DFT results

At the r2SCAN level, the L12 Al3Sc(111) / about 10 Å of melt-quenched TiN / L12 Al3Sc(111) junction (the lowest in energy of 3 small samples, listed from the bottom up, close-packed rows parallel, the two leads twinned) (remark: a learned potential made the glass; the film has reacted with the leads) shows a mean Bader charge of the interlayer's N atoms of -1.91 e and a mean Bader charge of the interlayer's Ti atoms of 1.48 e.
At the r2SCAN level, the Mo(110)/TaN/Mo(110) heterostructure with bcc Mo and a melt-and-quench TaN layer of about 10 Å (the lowest in energy of 3 small samples, listed from the bottom up, close-packed rows parallel) (remark: a learned potential made the glass) shows a mean Bader charge of the interlayer's N atoms of -1.67 e and a mean Bader charge of the interlayer's Ta atoms of 1.57 e.
According to r2SCAN, the bcc W(110)/N (12.3 atoms/nm²)/bcc W(110) interface (listed from the bottom up, close-packed rows parallel) (remark: an idealized interface) has a mean Bader charge of the interlayer's N atoms of -1.52 e and a shortest N-W distance of 2.11 Å.
At the r2SCAN level, the face-centred cubic Rh(001) / N / face-centred cubic Rh(001) stack with N at 6.9 × 10¹⁴ cm⁻² (listed from the bottom up, close-packed rows parallel) (remark: an idealized interface) shows a mean Bader charge of the interlayer's N atoms of -0.80 e and a shortest N-Rh distance of 1.88 Å.